Within r²SCAN, tetragonal MgHgZn2S4 (I-42m) is found to have a formation energy of -0.94 eV/atom. Within r²SCAN, hexagonal Pb7Cl2F12 (P-6) is found to have a formation energy of -2.42 eV/atom. monoclinic MgTi2O2(PO4)2 (P21/c) was studied in r²SCAN, where its formation energy equals -2.93 eV/atom. Within r²SCAN, orthorhombic GaAlO3 (Pna21) is found to have a formation energy of -2.67 eV/atom.